First-principles data

TDMASn on bare Ni(111), undissociated, 1.20 molecules/nm² by rev-vdW-DF2 -> d_min(N_ads-Ni_surf) 1.96 Å